DFT results

With r²SCAN+rVV10, we obtain for Sc₃GaAlN₅ (space group R3m) a formation energy per atom of -1.66 eV atom⁻¹.
With SevenNet-0 (machine-learned potential), we obtain for Al₃SbAs₂ (space group P3m1) (constrained to the Ga₃SbAs₂ lattice) a G_VRH of 24.19 GPa, a Young's modulus (Voigt–Reuss–Hill average) of 63.57 GPa, a C11 of 91.31 GPa, a C12 of 39.96 GPa, a C13 of 37.33 GPa and a C33 of 101.4 GPa.
With PET-OMat-S (machine-learned potential), we obtain for CrNiSe2 (space group P-3m1) (-0.8% uniaxial strain along [1-100]) a mean atomic volume of 16.7 Å3/atom.
Calculations on CsKPtCl₃Br₃ (space group R3m) with DFT (PBE) yield a G_VRH of 4.58 GPa, a Young's modulus (Voigt–Reuss–Hill average) of 11.63 GPa, a C11 of 14.60 GPa, a C12 of 5.45 GPa and a C13 of 4.47 GPa.
Calculations on MgZnO₂ (space group P3m1) (P3m1-type order, 17% pairs of dissimilar atoms) with vdW-DF-C09 (remark: doubtful: it includes the strain energy of another functional's geometry) yield a formation energy per atom of -2.24 eV atom⁻¹.
With MACE-MPA-0 (machine-learned potential), we obtain for TaCu (space group R3̄m) a G_VRH of 34.09 GPa, a Young's modulus (Voigt–Reuss–Hill average) of 94.64 GPa, a C11 of 199.7 GPa, a C12 of 136.0 GPa, a C13 of 86.24 GPa and a C33 of 251.1 GPa.
Calculations on K₂O₆BrCl (space group R3m) ([11̄00] axis strained uniaxially by +1.2%) with DFT (LDA) yield an electron effective mass m* of 0.97 m_e.
With DFT (PBE), we obtain for LaNiHgSi (space group Cmmm) a lattice parameter a of 4.238 Å, a unit-cell parameter b of 17.83 Å, a length of lattice vector c of 4.414 Å, a crystallographic density Dx of 8.488 g/cc, an average nearest-neighbour interatomic distance of 2.595 Å and a distance from silicon to the closest atom in its first coordination shell of 2.232 Å.
With rev-vdW-DF2, we obtain for Ge4Sb3Br3 (space group P21/m) a mean atomic volume of 29.1 Å3/atom.
With DFT (PBEsol), we obtain for IrPdNi₂Si₂Ge₂ (space group Pm) a formation energy per atom of -0.51 eV atom⁻¹.
Calculations on Pt₃NiGeSi₃ (space group Pm) with optB88-vdW (remark: doubtful: it includes the strain energy of another functional's geometry) yield a formation energy per atom of -0.50 eV atom⁻¹.
Calculations on CdGe₄S₅ (space group I4/mmm) with DFT (PBEsol) yield a formation energy per atom of -0.32 eV atom⁻¹.
Calculations on Co₂PtSi₆ (space group P3̄m1) (constrained to the Co₂NiSi₆ lattice) with DFT (LDA) yield an average nearest-neighbour interatomic distance of 2.218 Å and an average distance from the Pt site to its 8 nearest neighbors of 2.397 Å.
Calculations on a two-dimensional crystal of copper(I) sulfate with DFT (PBE) yield an ionisation energy of 5.48 eV.
Calculations on NaMn₂InTe₄ (space group I4̄2m) (uniaxial strain ∥ [110]: +4.5%, transverse dimensions constant) with DFT (r2SCAN) yield a computed bandgap of 1.69 eV.
With DFT (PBEsol), we obtain for γ-SnF2 (space group P41212) (+1% biaxial strain in the (001) plane) a lattice strain Δd/d0 of the (001) planes of -0.518 %.